* Nb3Si2 in P4/mbm, Au_{Si} center, sublattice concentration 1/12: HSE06 density of states N(E) averaged over approximately E_F ± 0.4 eV 0.384 states/eV per atom
* V3W6Cr2 in C2/m: PET-OMat-S (machine-learned potential) formation energy -0.03 eV atom⁻¹
* HfTiMoCu in P4mm, neutral Mo_{Hf} center, 32-atom supercell, elemental reference states: r2SCAN formation energy E_f 0.64 eV
* Sb4ScBi3Se6Te6 in Pm: rev-vdW-DF2 atomic volume 30.3 Å^3/atom